Computed values

Crystal & Symmetry & System & Method & Work function Φ [eV] & expt. \\
\hline
CrB-type tantalum monoboride (111) surface & - & - & DFT-PBEsol & 4.39 & TaB (Cmcm): work function = 2.89 eV \\
AuGaHf (11$\bar{2}$0) surface & P$\bar{6}$m2, hexagonal & - & DFT (r2SCAN) & 4.68 & - \\
C$_3$Hf$_2$Ta$_2$ (31$\bar{1}$) surface & C2/m, monoclinic & - & DFT (r2SCAN) & 3.80 & - \\
BFe$_2$Ni (121) surface & Pnma, orthorhombic & - & DFT (r2SCAN) & 4.55 & - \\
Ti4AlN2 & Cmcm & (023) surface & DFT (r2SCAN) & 3.61 & - \\
Bi$_3$Pt$_2$Sb (100) surface & P2$_1$, monoclinic & - & r2SCAN+rVV10 & 4.31 & - \\
Al$_2$Au$_7$Li (114) surface & I4/mmm, tetragonal & - & DFT (r2SCAN) & 4.70 & - \\
Cu$_4$RbS$_3$ (102) surface & P4/mmm, tetragonal & - & DFT (r2SCAN) & 4.41 & - \\
Co$_2$Ga$_4$Mn (11$\bar{2}$0) surface & R$\bar{3}$m, rhombohedral & - & DFT (r2SCAN) & 4.67 & - \\
Ga$_2$Sc$_3$Zn (10$\bar{1}$8) surface & P$\bar{3}$m1, trigonal & - & DFT (r2SCAN) & 3.60 & - \\
TaPt3 & Pmmn & (021) surface & DFT (r2SCAN) & 5.10 & - \\
MAX-phase CGaTi$_2$ (10$\bar{1}$0) surface & - & - & DFT (r2SCAN) & 3.96 & - \\
MgNi$_2$Si$_2$ (102) surface & I4/mmm, tetragonal & no spin & DFT (r2SCAN) & 4.31 & - \\
LaSnBi & P4/nmm & (112) surface & r2SCAN+rVV10 & 3.87 & - \\
RuScSi (112) surface & Pnma, orthorhombic & - & DFT (r2SCAN) & 4.14 & - \\
Te$_4$Ti$_3$ (21$\bar{3}$1) surface & P6$_3$/m, hexagonal & - & DFT (r2SCAN) & 4.17 & - \\
Fe3CoGa & R-3m & (10-10) surface & DFT (r2SCAN) & 4.15 & - \\
In2BiSe & P-3m1 & (10-12) surface & r2SCAN+rVV10 & 4.71 & - \\
CuAuSn & I4/mmm & (001) surface & DFT-PBEsol & 4.60 & - \\
Au$_3$LaSr (131) surface & Cmcm, orthorhombic & - & DFT-PBEsol & 3.06 & - \\
Cr3Si-type Mo$_3$Sn (310) surface & - & - & DFT (r2SCAN) & 4.29 & - \\
CN$_3$Ti$_4$ (01$\bar{1}$8) surface & R$\bar{3}$m, rhombohedral & - & DFT (r2SCAN) & 3.04 & - \\
AgBi$_2$Ni (0001) surface & P$\bar{3}$m1, trigonal & no spin & r2SCAN+rVV10 & 3.89 & - \\
B2 titanium aluminide (310) surface & - & - & DFT (r2SCAN) & 4.01 & - \\
Ti4MoCo & Cmmm & (010) surface & DFT (r2SCAN) & 3.61 & - \\
B$_2$FeRh$_5$Sc$_2$ (101) surface & P4/mbm, tetragonal & - & DFT (r2SCAN) & 3.74 & - \\
H$_5$Mg$_2$Ni$_2$ (102) surface & P4/mmm, tetragonal & no spin & DFT-PBEsol & 4.04 & - \\
Mn5Ga2Al & I4/mmm & (112) surface & DFT (r2SCAN) & 4.24 & - \\
AlCoFe$_4$ (103) surface & P4/mmm, tetragonal & - & DFT (r2SCAN) & 4.71 & - \\
Al$_3$TaZr$_4$ (310) surface & I4/mcm, tetragonal & - & DFT (r2SCAN) & 3.94 & - \\
rock-salt ZrN & Fm-3m & (100) surface & DFT (r2SCAN) & 2.10 & ZrN (Fm-3m): work function = 3.9 eV \\
Hf$_3$Ni$_2$Zr$_2$ (10$\bar{1}$) surface & C2/m, monoclinic & no spin & DFT (r2SCAN) & 3.74 & - \\